First-principles data

RPBE//rev-vdW-DF2 run on reaction CH3CH2I* → CH2CH2I* + H* on Ru(0001) precovered with 1.3 DMPD per nm², 1.59 nm² cell, dmpd: 2,4-dimethylpentadienyl (remark: the saddle is mainly another motion than the bond's breaking; a reactant or product has no intact minimum; the clean surface's cell may differ in width; the clean surface's value is doubtful; further bonds break past the saddle) finished: E_TS(covered) − E_TS(clean), both relative to the gas phase = 0.28 eV
optB88-vdW//rev-vdW-DF2 run on reaction SiH3N(CH3)2* → N(CH3)2* + SiH3* on Si-terminated tetragonal MoSi2(112) precovered with 1.8 C6H6 per nm², surface cell area 1.65 nm² (remark: the same calculation in rev-vdW-DF2 missed its lab check on clean surfaces' barriers; the barrier may be too high, as the path starts above the reactants' lowest state; the surface itself rearranges; the clean surface's cell may differ in width) finished: E_TS(covered) − E_TS(clean), both relative to the gas phase = 1.12 eV